CsLiPbF6 in P312, trigonal by SevenNet-l3i5 (machine-learned potential) → elastic stiffness coefficient c$_{44}$ 9.90 GPa, Voigt-Reuss-Hill Poisson ratio ν$_{VRH}$ 0.301, isotropic aggregate V$_{P}$ 2.798 km s⁻¹, polycrystalline transverse sound velocity 1.493 km s⁻¹, Debye temperature from elastic constants 182.7 K
LaHf2Cu3In6 in C2/m by MACE-MPA-0 (machine-learned potential) → formation enthalpy -0.11 eV atom⁻¹
TiNb4 in C2/m by HSE06 → DOS near E$_{F}$ (about ±0.2 eV) 0.973 states/eV per atom
cubic Ni$_{4}$N in Pm-3m by OFR2 → DOS near E$_{F}$ (about ±0.2 eV) 1.569 states/eV per atom, spin polarisation in the vicinity of the Fermi level -44.32 %, max. atomic spin moment m$_{s}$ 0.675 μ_B
orthorhombic HfTi$_{2}$Sn in Pmmm by PET-MAD-S 1.6 (machine-learned potential) → formation enthalpy -0.23 eV atom⁻¹
cubic SnGe$_{3}$Te$_{4}$ in Pm-3m by PBEsol → calculated bandgap 0.00 eV
monoclinic Sn$_{6}$S$_{5}$Se in C2/m by PBEsol0 → cell volume per atom 24.2 Å^3/atom
orthorhombic Al$_{2}$BN$_{2}$P in Imm2 by r2SCAN → cell volume per atom 11.1 Å^3/atom